Computed values

We ran r2SCAN on HSE06 geometries on $\mathrm{Ga_{Al}}$-$\mathrm{N_{O}}$ in α-Al$_{2}$O$_{3}$ (charge +2, spin 1/2, about C1 symmetry, nucleus: Ga with 5 O at 1.82 to 2.13 Å, part of the defect, 2.64 Å from the atom with the most spin) and found that its ⁶⁹Ga quadrupole coupling constant is 30.7 MHz and its atomic spin population (Voronoi partitioning) is 0.003 electrons.
When F⁻-induced Si–N bond scission in Si(NH$_{2}$)$_{2}$(OH)-NHSiH$_{3}$ (a cluster representing silicon nitride) in water (6 extra explicit H2O, [etchant] = 1 M, associative pathway) is calculated with ωB97M-V/C-PCM//B3LYP-D4 (remark: this method missed its lab check; the change with temperature is unreliable; ωB97M-V's Si-N barriers are far below those from measured etch rates), the log10 of the reaction rate per bond in 1/s from the Eyring equation at 80 °C with 1 M etchant is 2.1.
We ran LAK on r2SCAN geometries on a Ga atom (neighbours O at 1.84, 1.84 and 1.87 Å; H at 1.62 Å; nearest metal Ga at 3.01 Å; 1.62 Å from the defect) at an O vacancy holding one H (charge 0; as H on metal; the missing O was bonded to 1 In, 1 Ga and 2 Zn; nearest metals Ga at 2.0 Å, In at 2.1 Å, Zn at 2.1 Å, Ga at 2.9 Å and Zn at 3.3 Å) in amorphous InGaZnO4 (cooled at 3 K/ps) (remark: a learned potential made the glass; this form is never the stable one in HSE06) and found that its s-projected atomic spin population (PAW sphere) is 0.007 electrons, its n$_{p}$↑ − n$_{p}$↓ within the atomic PAW sphere is 0.009 electrons and its l = 2 spin population in the atom's PAW augmentation sphere is 0.001 electrons.
When the reaction NH3 → NH2* + H* (dissociative adsorption) on bare wurtzite ZnO(10-10) (1.34 nm² surface cell) is calculated with transition-state theory on r2SCAN+rVV10 (remark: this method missed its lab check on barriers), the log10 of the rate constant (s⁻¹) for reaction from the adsorbed state at 100 °C is 2.5, the log10 of the rate constant (s⁻¹) for reaction from the adsorbed state at 200 °C is 4.7, the log10 of the rate constant (s⁻¹) for reaction from the adsorbed state at 300 °C is 6.2 and the log10 of the rate constant (s⁻¹) for reaction from the adsorbed state at 400 °C is 7.2.
We ran r2SCAN on BeO (P63mc) (wurtzite structure, in tension along [10-10], other stresses relaxed) and found that its strain perpendicular to both the pulling direction and [$\bar{1}$2$\bar{1}$0] at 13.2% axial extension is -2.0 %, its strain perpendicular to both the pulling direction and [$\bar{1}$2$\bar{1}$0] at 14.1% axial extension is -2.0 %, its strain perpendicular to both the pulling direction and [$\bar{1}$2$\bar{1}$0] at 14.6% axial extension is -1.9 %, its strain perpendicular to both the pulling direction and [$\bar{1}$2$\bar{1}$0] at 14.8% axial extension is -1.9 % and its strain perpendicular to both the pulling direction and [$\bar{1}$2$\bar{1}$0] at 15% axial extension is -1.8 %.
When the protonolysis reaction Ru(NH$_{2}$)Cl$_{3}$(g) + NH$_{3}$(g) → Ru(NH$_{2}$)$_{2}$Cl$_{2}$(g) + HCl(g) is calculated with ωB97X-D3(BJ), the entropy of activation at 298 K with respect to the free reactants (singlet channel, 1 bar standard state) is -160.0 J/(mol K) and the change in zero-point energy on going from the free reactants to the singlet transition state is -2.3 kJ/mol.
When the band of the antisymmetric C-H stretch of CH3 bonded to Si (4 modes per cell) at the reacting site after the step SiMe3(NMe2) → SiMe3* + NMe2* on bare beta-Ga$_{2}$O$_{3}$ (010) (1.4 nm² supercell) is calculated with r2SCAN+rVV10 (remark: not checked against measurements; the product may have lower forms), the infrared intensity per cell for polarization perpendicular to the surface is 21 km/mol.
We ran r2SCAN on an O atom (bonded to 3 Ga; 3.86 Å from the defect) at interstitial H (charge +1; as a hydroxyl; nearest metals Ga at 2.5 Å, In at 2.6 Å, Ga at 2.6 Å, Ga at 2.7 Å and In at 2.8 Å) in non-crystalline In-Ga oxide of metal composition In:Ga = 1:5 (remark: such values missed their lab check; a learned potential made the glass) and found that its C_Q(¹⁷O) is 6.06 MHz and its electric-field-gradient (EFG) asymmetry η is 0.40.